DFT results

* BaSr7Ga4Nb4O24 in P3m1: PBE0 high-frequency dielectric constant 4.07, minimum optical phonon frequency at q = 0 -103 cm-1, frequency of the highest optical mode at the Γ point (LO–TO splitting included) 876 cm-1
* AlCrV2O8 in C2/m: HSE06, on the structure from r2SCAN+U high-frequency dielectric constant 4.19
* wolframite InTaO4 in P2/c: HSE06 high-frequency dielectric constant 4.24, minimum optical phonon frequency at q = 0 109 cm-1, frequency of the highest optical mode at the Γ point (LO–TO splitting included) 831 cm-1
* Cs5Ta2Nb3O10F10 in Pc: r2SCAN high-frequency dielectric constant 3.35, minimum optical phonon frequency at q = 0 22 cm-1, frequency of the highest optical mode at the Γ point (LO–TO splitting included) 946 cm-1, mean polar phonon frequency 127 cm-1
* Ba3Zn7O10 in Pmmm: r2SCAN high-frequency dielectric constant 4.57, minimum optical phonon frequency at q = 0 31 cm-1, frequency of the highest optical mode at the Γ point (LO–TO splitting included) 591 cm-1, mean polar phonon frequency 128 cm-1
* MgSiN2 in Pmc2_1: r2SCAN high-frequency dielectric constant 4.12, minimum optical phonon frequency at q = 0 208 cm-1, frequency of the highest optical mode at the Γ point (LO–TO splitting included) 1048 cm-1
* HfNb4O8 in P6_3/mmc: HSE06 high-frequency dielectric constant 8.89, minimum optical phonon frequency at q = 0 87 cm-1, frequency of the highest optical mode at the Γ point (LO–TO splitting included) 732 cm-1
* Te2SO7 in Pmn2_1: r2SCAN high-frequency dielectric constant 3.72, minimum optical phonon frequency at q = 0 53 cm-1, frequency of the highest optical mode at the Γ point (LO–TO splitting included) 1238 cm-1, out-of-plane static dielectric constant 10.49
* Na3SrFe2(PO4)3 in C2/c: HSE06, on the structure from r2SCAN+U high-frequency dielectric constant 2.69
* CaBe3TeO7 in P6_3mc: r2SCAN high-frequency dielectric constant 3.53, minimum optical phonon frequency at q = 0 -131 cm-1, frequency of the highest optical mode at the Γ point (LO–TO splitting included) 1013 cm-1
* Lu2W2O9 in Cmce: r2SCANh high-frequency dielectric constant 3.03, minimum optical phonon frequency at q = 0 35 cm-1, frequency of the highest optical mode at the Γ point (LO–TO splitting included) 1020 cm-1
* Ba3Be4Si4B4O21 in P2_1: r2SCAN high-frequency dielectric constant 2.99, minimum optical phonon frequency at q = 0 68 cm-1, frequency of the highest optical mode at the Γ point (LO–TO splitting included) 1219 cm-1, mean polar phonon frequency 139 cm-1